Calculated properties

Compound; Symmetry; Functional; ΔHf [eV atom⁻¹]
BaB4N4Te; #11; r²SCAN+rVV10; -1.5
LaSm3Bi8O18 (lanthanum samarium bismuth oxide); #1; r²SCAN; -2.1